Computed values

At the HSE06 level, CsTaS4 (Cc) shows a calculated band gap of 2.03 eV.

At the r2SCAN level, LaMnCo8Si4 (I4/mcm) shows a largest atomic moment of 2.84 μB, a magnetisation of 0.79 T, a size of the spin polarisation at Fermi level of 93 % and a lead of parallel spins over the best other order of 14 meV per magnetic atom.